Compound  Case  Theory  Remark  Result
bare Rh(111) slab  C atom (bonded to 3 H and Si; C-Si 1.87 Å; one of 3 alike) of intact adsorbed SiMe4, surface coverage 1.01 nm⁻²  r²SCAN+rVV10  -  C–H bond length 1.09 Å; height z (z = 0 at the top heavy atom of the adsorbate-free surface) 5.7 Å
Si(100)-(2×1):Cl with Cl–Si–Si–Cl dimers  C atom (in C4H10AlO; bonded to 3 H and Al) of reacted AlMe2(OiPr) (split into C4H10AlClO (with Cl from the slab, with no bond to the surface) and CH3 (on Si)), surface coverage 0.85 nm⁻²  r²SCAN+rVV10  other products may be lower  C–H bond length 1.09 Å; C–Al bond length 1.93 Å; height z (z = 0 at the top heavy atom of the adsorbate-free surface) 3.2 Å
bare Ru(0001) slab  C atom (bonded to 3 H and Si; one of 3 alike) of intact adsorbed trimethyl(pyrrolidino)silane, surface coverage 0.99 nm⁻²  r²SCAN+rVV10  -  C–H bond length 1.09 Å; C–Si bond length 1.88 Å; height z (z = 0 at the top heavy atom of the adsorbate-free surface) 5.2 Å
Ge(100)-(2×1):H,OH with one of each on every dimer and all OH along the same edge of the row  C atom (in C9H24HfN3; bonded to 2 H, N and C; one of 3 alike) of the adsorbed product of the step O-H* + Hf(NEtMe)4 → O-Hf(NEtMe)3* + HNEtMe, surface coverage 0.78 nm⁻²  r²SCAN+rVV10  the product may have lower forms  C–H bond length 1.10 Å; C–N bond length 1.45 Å; C-C bond distance 1.52 Å; height z (z = 0 at the top heavy atom of the adsorbate-free surface) 2.9 Å
(2×2)-O_fcc/Ir(111) at θ_O = 0.25  C atom (bonded to H, 2 C and Ru; one of 7 alike) of intact adsorbed Ru(EtCp)2, surface coverage 0.98 nm⁻²  r²SCAN+rVV10  partly dissociated, with a bond stretched by over 18%  C–H bond length 1.08 Å; shortest C–C bond length 1.42 Å; max. C-C bond distance 1.43 Å; C–Ru bond length 2.20 Å; height z (z = 0 at the top heavy atom of the adsorbate-free surface) 3.4 Å
Si₀.₅Ge₀.₅(100)-(2×1) slab whose dimer atoms each carry one H  C atom (in CH3In; bonded to 3 H and In) of reacted InMe3 (split into CH3In (on Ge) and 2 × CH3 (on Si)), surface coverage 0.82 nm⁻²  r²SCAN+rVV10  one random arrangement of the alloy; other products may be lower  C–H bond length 1.09 Å; C–In bond length 2.18 Å; height z (z = 0 at the top heavy atom of the adsorbate-free surface) 3.7 Å
gaseous tert-butanol (tBuOH)  C atom (bonded to 3 H and C; one of 3 alike), free gas-phase molecule  r²SCAN+rVV10  -  C–H bond length 1.09 Å; C-C bond distance 1.53 Å
gaseous pyrrolidine  C atom (bonded to 2 H and 2 C; one of 2 alike), free gas-phase molecule  r²SCAN+rVV10  -  C–H bond length 1.09 Å; shortest C–C bond length 1.54 Å; max. C-C bond distance 1.55 Å
amorphous SiO2 with 4.1 OH per nm²  C atom (in a molecule with no bond to the surface; bonded to 3 H and C; one of 6 alike) of intact adsorbed SiH2(NHtBu)2, coverage 0.69 per nm²  r²SCAN+rVV10  one small patch, and a learned potential made the glass; the surface is metastable, as it has a lower form  C–H bond length 1.09 Å; C-C bond distance 1.53 Å; height z (z = 0 at the top heavy atom of the adsorbate-free surface) 2.0 Å
hydroxylated monoclinic HfO2(-111), with 2.3 terminal OH and 2.3 bridging OH per nm²  C atom (bonded to 3 H and C; one of 6 alike) of intact adsorbed SiH2(NHtBu)2, coverage 0.76 per nm²  r²SCAN+rVV10  -  C–H bond length 1.09 Å; C-C bond distance 1.54 Å; height z (z = 0 at the top heavy atom of the adsorbate-free surface) 1.6 Å
amorphous Al₂O₃ surface with F at an areal density of 7.2 atoms/nm²  C atom (bonded to 3 H and C) of intact adsorbed EtOH, surface coverage 0.90 nm⁻²  r²SCAN+rVV10  one small patch, and a learned potential made the glass; the surface is metastable, as it has a lower form  C–H bond length 1.09 Å; C-C bond distance 1.50 Å; height z (z = 0 at the top heavy atom of the adsorbate-free surface) 0.9 Å
amorphous Si2N2O with 1.7 NH2, 3.4 OH and 3.4 NH per nm²  C atom (in C2H4O; bonded to 3 H and C) of reacted MeCHO (turned into C2H6NO (with NH2 from the slab, on Si)), coverage 0.85 per nm²  r²SCAN+rVV10  one small patch, and a learned potential made the glass; the surface is metastable, as it has a lower form; other products may be lower  C–H bond length 1.09 Å; C-C bond distance 1.51 Å; height z (z = 0 at the top heavy atom of the adsorbate-free surface) 1.6 Å